Computed values

* gas-phase reaction Mg(acac)2(PMe3) → Mg(acac)2 + PMe3, acac: acetylacetonato: r2SCAN-D4//PBE0-D3(BJ) (remark: not checked against measurements) reaction enthalpy for bond cleavage at 298 K 39.2 kJ/mol
* gas-phase reaction BF3(thf) → BF3 + THF, thf: tetrahydrofuran: CCSD(T)//PBE0-D3(BJ) reaction enthalpy for bond cleavage at 298 K 71.4 kJ/mol